Calculated properties

At the r2SCAN+rVV10 level, recoil-free γ-ray resonance absorption by antimony-121 in Pa2RbSbS8 (Cm) shows a Sb Mössbauer isomer shift with respect to InSb of -4.06 mm/s, an antimony nuclear quadrupole coupling e²Qq of 10.19 mm/s, an electric field gradient (EFG) V_zz at antimony nuclei of -23.2 ×10²¹ V/m² and an asymmetry parameter of the electric field gradient at Sb of 0.90.

According to r²SCAN, TbPdTl (P-62m) has a mean imaginary part of the interband dielectric function from 800 to 2500 nm of 29.